{"formula": "tetragonal Ru2CoNi", "sg": "P4/mmm, no. 123", "case": "at the lattice parameters of Fe2CoNi", "xc": "rSCAN", "remark": "doubtful", "mean Fermi velocity [10⁵ m/s]": 4.520}
{"formula": "trigonal HfMoN2", "sg": "P-3m1, no. 164", "xc": "WC", "remark": "doubtful", "mean Fermi velocity [10⁵ m/s]": 3.394}
{"formula": "InAlNSb", "sg": "R3m", "case": "-1% biaxial strain in the (0001) plane", "xc": "DFT (LDA)", "remark": "doubtful", "mean Fermi velocity [10⁵ m/s]": 4.192, "energy relative to the unstrained cell [meV/atom]": 1.749}
{"formula": "hexagonal ZrN (zirconium nitride)", "sg": "P6_3/mmc, no. 194", "case": "P63/mmc starting geometry", "xc": "SCAN", "remark": "doubtful", "mean Fermi velocity [10⁵ m/s]": 4.752}
{"formula": "cubic MnRh", "sg": "Pm-3m, no. 221", "xc": "DFT-PBE", "remark": "doubtful", "mean Fermi velocity [10⁵ m/s]": 3.701}
{"formula": "L11 NiCu", "xc": "DFT-PBE", "mean Fermi velocity [10⁵ m/s]": 3.422, "largest spin moment on one atom [μB]": 0.216, "energy relative to the P4/mmm structure [meV/atom]": -35.95}
{"formula": "hexagonal ordered Hf0.5Zr0.5N", "sg": "P-6m2, no. 187", "case": "-1.6% biaxial strain parallel to (0001)", "xc": "DFT (LDA)", "remark": "doubtful", "mean Fermi velocity [10⁵ m/s]": 5.018}
{"formula": "L12 CuPt3", "sg": "Pm-3m, no. 221", "xc": "DFT-PBE", "remark": "doubtful", "mean Fermi velocity [10⁵ m/s]": 3.863}
{"formula": "tetragonal Y2RhZn", "sg": "P4/mmm, no. 123", "case": "under biaxial strain of +3% in the (001) plane, other dimensions fixed", "xc": "WC", "remark": "doubtful", "mean Fermi velocity [10⁵ m/s]": 4.487}
{"formula": "TlInNP", "sg": "R3m", "xc": "DFT-PBEsol", "remark": "doubtful", "mean Fermi velocity [10⁵ m/s]": 3.965}
{"formula": "cubic LiPb", "sg": "Fd-3m, no. 227", "xc": "RPBE", "remark": "doubtful", "mean Fermi velocity [10⁵ m/s]": 6.453}
{"formula": "rhombohedral BePbSTe", "sg": "R3m, no. 160", "case": "ε_[11-20] = +2.4%, uniaxial", "xc": "r2SCAN+rVV10", "mean Fermi velocity [10⁵ m/s]": 11.20}